First-principles data

Calculations on Rb2InBrCl2 in I4/mmm, tetragonal with the Bethe-Salpeter equation (on r2SCAN's bands) yield a total oscillator strength of the lowest bright exciton of 1.50 per nm³, a singlet–triplet energy gap ΔE_ST of 216.7 meV, a f_osc (first bright exciton, optimal polarization) of 2.3 per nm³, a BSE-calculated electron–hole binding energy of the lowest-lying spin-singlet exciton of 0.479 eV, a first bright exciton energy above S_1 of 0.000 meV and an E(first non-dark singlet) − E(S_1) of 0.000 meV.
With hybrid DFT (HSE06), we obtain for Rb7CaLu6F27 in R3, rhombohedral a calculated energy band gap of 7.57 eV.
With DFT (r2SCAN), we obtain for CaLu2Pd3 in P4/mmm, tetragonal a total solar absorptance of a smooth, flat surface of 33 %, a plasmonic quality factor −ε_1/ε_2 at 633 nm of 1.54, a spectral reflectance at 633 nm of 73 %, a light transmittance τ_v of a layer of thickness 10 nm under daylight illumination of 54 %, an absolute reflectance anisotropy between polarizations at 633 nm of 4 points and an average interband ε_2 from 800 to 2500 nm of 21.5.
Calculations on NaCdF3 in R3c (gap: HSE06) with the Bethe-Salpeter equation (on r2SCAN's bands, from HSE06's gap) yield an excitation energy of the lowest bright exciton (using the HSE06 band gap) of 5.12 eV.